{"formula": "IGZO", "sg": "P2/m", "case": "Pt substitutional on Ga, Ga and Zn ordered in rows, charge +2, spin 1/2, about C1 symmetry, nucleus: Ga with 5 O at 1.85 to 2.17 Å, 3.42 Å from the atom with the most spin", "xc": "HSE06", "remark": "the isotropic part lacks core polarization", "isotropic ⁶⁹Ga hyperfine coupling a [MHz]": 17.7, "axial ⁶⁹Ga hyperfine coupling b (A∥ = a + 2b) [MHz]": 5.84}
{"formula": "silicon", "sg": "Fd-3m", "case": "decohesion at a (111) layer of zinc atoms substituting for silicon, Zn coverage 1.95 atoms nm⁻² or 1 per 4 primitive 1×1 cells, no net cell charge, cleavage through a 2.36 Å interlayer gap", "xc": "PBEsol on rescaled r²SCAN geometries", "remark": "not checked against measurements", "change in the rigid work of separation per Zn atom (from the pure crystal's) [eV]": -1.08, "peak traction (in rigid separation, estimated at r2SCAN's peak opening) [GPa]": 19.7, "relative change in the peak traction (from the pure crystal's, estimated at r2SCAN's peak opening) [%]": -7.8}